Formula  Symmetry  System  Functional  Remark  Result
TiN(111), with a full layer of NH in the places of the next N  -  O atom (in CO2; bonded to C; accepting 2 H bonds from N) of reacted CO2 (turned into CHNO2 (with NH from the slab, on Ti)), coverage 1.08 per nm²  PBEsol ΔSCF on r2SCAN+rVV10 geometries  not checked against measurements; an idealized termination; other products may be lower  O 1s BE shift (after adding the work function of the surface without adsorbates, reference: O attached to C in CO₂ vapor) -7.92 eV
amorphous oxide with a metal composition of In:Ga:Zn = 2:1:2  -  O atom (bonded to 2 In and 2 Zn at 1.96 to 2.26 Å), defect-free, quenched sample 5  r2SCAN with semicore states  such values missed their lab check; a learned potential made the glass  ¹⁷O C_Q -3.03 MHz
reaction SiN(C(CH3)(NCH3))(CH3)* → Me-amd* + Si* on Ni/Si-terminated NiSi(010) (axes b < a < c)  -  Me-amd: N,N'-dimethylacetamidinate  harmonic transition-state theory on r2SCAN+rVV10//rev-vdW-DF2  the same calculation in rev-vdW-DF2 missed its lab check on barriers  log10 kf(200 °C) in s⁻¹ 8.2; log10 kf(300 °C) in s⁻¹ 8.9; log10 kf(400 °C) in s⁻¹ 9.5; log10 of the reverse reaction rate per site in s⁻¹ at unit coverages and 300 °C 4.2
In-Zn-O in the amorphous phase (In:Zn at. ratio 1:2)  -  Zn atom (neighbours O at 1.85, 1.89 and 1.98 Å; nearest metal Zn at 2.91 Å; 2.8 Å from the defect) at interstitial H (charge +1; as a hydroxyl; nearest metals Zn at 2.3 Å, In at 2.7 Å, Zn at 2.8 Å, In at 2.9 Å and Zn at 3.0 Å)  r2SCAN ΔSCF  not checked against measurements; a learned potential made the glass; includes a lasting rearrangement of the glass; without the cell's charged background, about 0.2 eV higher per unit of positive charge  Zn 2p BE shift vs. mean Zn BE of the defect-free film 0.50 eV
bulk diffusion of Si in Al  -  -  RPBE  the same calculation in r2SCAN missed its lab check  energy barrier for migration of the pair formed by Si on an Al site and an Al vacancy 0.52 eV
monoclinic gallium oxide  -  pair made of substitutional Ge on the Ga site and substitutional Ca on the Ga site (GeGa–CaGa), charge 0, on the Ga site with 6 O at 1.94 to 2.07 Å and the Ga site with 4 O at 1.84 to 1.87 Å, atom: Ge with 4 O at 1.73 to 1.78 Å, part of the defect  r²SCAN  -  ground-state q_Bader(Ge) 2.45 e
reaction TiF₄* + H* → TiF₃* + HF* on Al-terminated Al₃Ti(110) precovered with 17.1 H per nm²  -  1.4 nm² cell  optB88-vdW//rev-vdW-DF2  the same calculation in rev-vdW-DF2 missed its lab check on clean surfaces' barriers; the layer rearranges into a higher form than its reference, and a lower one may exist; the search may have missed a lower arrangement of the layer; the barrier may be too low, as DFT didn't follow the whole path; a lower path may have been missed; a lower minimum lies just before the saddle; only an estimate, as no saddle converged  Ea relative to separately adsorbed reactants 1.89 eV
cubic RuTi  Pm3̄m, no. 221  Cl interstitial defect (Clᵢ), most stable site, Cl next to 2 Ru and 4 Ti  r²SCAN  -  shortest Cl-Ru interatomic distance 2.10 angstrom; shortest Cl-Ti interatomic distance 2.28 angstrom; shortest distance from Cl to any Ru site of the undistorted host lattice 1.53 angstrom
β-Ga2O3 (C2/m) with Y on 8.33% of the Ga sites (3.2×10²¹ cm⁻³)  -  periodic array of neutral dopants, site beside 6 O, at the undoped r2SCAN lattice, no spin-orbit coupling  r²SCAN  not checked against measurements  number of itinerant carriers in the host bands per dopant 0.00
InN (space group P6_3mc) doped with 4.5×10²⁰ cm⁻³ of C replacing 1.39% of the In atoms  -  periodic array of neutral dopants, at the undoped r2SCAN lattice, site symmetry m, no spin-orbit coupling  TASK on r2SCAN geometries  not checked against measurements  electron–dopant coupling strength (RMS matrix element × cell volume, Δk = 0.37 Å⁻¹, 0.90 eV from the CB edge) 5 eV Å³
initially bare Si(111), with adatoms and rest atoms (2×2), after adsorbing 15.6 Br per nm²  -  reaction HBr(g) → Br(surface) + 1/2 H2(g), 1.53 nm² cell  r2SCAN+rVV10  this method missed its lab check on metals; a rebuilt layer, which a real surface needn't reach  average ΔE of reaction over the coverage range from zero to the present coverage -1.06 eV
[Au(C₂H₃N₃)(H₂O)₃]3+ = [Au(C₂H₃N₃)(OH)(H₂O)₂]2+ + H+ (aqueous)  -  ligand, in any protonation state: 1,2,4-triazole  ωB97M-V/C-PCM//B3LYP-D4 with no outer waters and a literature proton hydration energy  the same calculation in ωB97M-V/SMD missed its lab check  pK_a at 25 °C -27.5
In-Ga-O in the amorphous phase (In:Ga at. ratio 1:2)  -  O atom (bonded to 1 In and 2 Ga at 1.83 to 2.22 Å), defect-free, quenched sample 4  LAK on r2SCAN geometries  such values missed their lab check; a learned potential made the glass  ¹⁷O C_Q 3.71 MHz
amorphous In-Ga-Zn oxide (In:Ga:Zn = 2:1:3)  -  Zn atom (bonded to 4 O; 3.67 Å from the defect) at an O vacancy holding one H (charge +1; as H on metal; the missing O was bonded to 1 In, 1 Ga and 2 Zn; nearest metals Zn at 1.8 Å, Zn at 1.9 Å, In at 2.2 Å, Ga at 2.3 Å and Zn at 3.4 Å)  r²SCAN  such values missed their lab check; a learned potential made the glass  ⁶⁷Zn quadrupolar coupling constant C_Q -29.5 MHz; EFG tensor asymmetry 0.59
LaLuO₃ with the perovskite structure  -  (110) film at +2% biaxial strain, space group Pnma, pseudocubic axes a ≤ b, single domain at 0 K and fixed strain  r2SCAN+rVV10 with PBEsol's Born charges and ε∞  not checked against measurements  isotropic average of the static dielectric tensor 29.7; out-of-plane static dielectric constant 28.9; static dielectric constant along a 27.4; total (electronic + ionic) dielectric constant along b 27.4; c-axis static dielectric constant 34.4
rutile tin dioxide  -  pair made of a H interstitial defect and substitutional In on the Sn site (Hᵢ–In_Sn), charge +1, spin 1/2, about C1 symmetry, nucleus: In with 6 O at 2.06 to 2.31 Å, part of the defect, 2.3 Å from the atom with the most spin  DD-PBE0 on HSE06 geometries  the isotropic part lacks core polarization  ¹¹⁵In isotropic hyperfine constant -46.3 MHz; ¹¹⁵In anisotropic HF coupling A_aniso (A∥ = A_iso + 2A_aniso) -1.75 MHz
reaction AlH3(N(CH3)3)* → AlH3* + N(CH3)3* on Al-terminated D023-ZrAl3(110)  -  -  optB88-vdW//rev-vdW-DF2  this method puts whole depositions too far uphill  reaction energy with each species adsorbed separately -0.23 eV
Si₂Cl₆(ads) → 2 SiCl₃(ads) on NbSi₂(101̄2) (Si-terminated) with a preadsorbed I coverage of 5.2 nm⁻²  -  1.53 nm² cell  RPBE//rev-vdW-DF2  the clean surface's value is doubtful; only an estimate, as no saddle converged; it binds differently on the clean surface  transition-state destabilisation relative to the clean surface, both energies referenced to the gas (positive = less stable) 1.68 eV
HfZrO4  Pc  Ga on Hf's site next to a vacancy of O, on the O site with 2 Hf + 1 Zr neighbours at a mean 2.11 Å, net spin 1 μB at charge +2 and 0 μB at charge +1  HSE06  the host also self-traps holes; from an extrapolated curve; such barriers missed their lab check, and real ones can be far lower  Marcus-theory energy barrier to hole capture, initial charge +1 0.12 eV
HF-mediated Zr–O bond scission in the ZrO₂ model cluster Zr(OH)₃-OZr(OH)₃ in water  -  6 further explicit waters, etchant at 1 mol/L, a path on which the metal first binds the new group  LC-ωPBE-D3(BJ)/SMD//B3LYP-D4  this method missed its lab check; the change with temperature is unreliable; the vibrations don't confirm a saddle; the metal has fewer neighbors than in many solids, so may react far more easily than its film; the metal may hold too few waters; ωB97M-V's barriers on metals are below measured ones; forms with a further bridge, which can be much lower, were left out  log10 of the reaction rate per bond in 1/s from the Eyring equation at 80 °C with 1 M etchant 6.0
monoclinic P21/c Hf₀.₅Zr₀.₅O₂ co-doped with Ca (6.25%) and Ta (12.5%) on the cation sublattice  -  stress-free, one quasi-random Hf13Zr13Ta4Ca2O64 cell  r2SCAN+rVV10  not checked against measurements  E − E_Pca2_1 -52.2 meV per formula unit
zinc-blende GaAs  F-43m  S on As's site next to interstitial H, net spin 0 μB at charge +2 and 1 μB at charge +1, in a metastable form at charge +1  HSE06  one charge is never the lowest (negative U); the pair isn't bound at some charges; from an extrapolated curve; such barriers missed their lab check, and real ones can be far lower  ΔEb for electron capture, q = +2 (classical, from potential energy curves along the configuration coordinate) 0.01 eV
monoclinic HfO2  P21/c  Sn on Hf's site next to interstitial Li, charge -1, atom: O with 1 Li at 1.93 Å and 3 Hf at 2.14 to 2.25 Å, 1.9 Å from the defect  HSE06 ΔSCF on r2SCAN geometries  such values missed their lab check  O 1s BE shift referenced to the same crystallographic site in the pristine host -0.78 eV; O 1s core-level binding energy shift relative to the average over O sites in the perfect crystal -0.52 eV
amorphous oxide with a metal composition of In:Ga:Zn = 1:4:1  -  O atom (bonded to 1 In and 3 Ga at 1.82 to 2.34 Å), defect-free, quenched sample 3  LAK on r2SCAN geometries  such values missed their lab check; a learned potential made the glass  ¹⁷O C_Q -3.50 MHz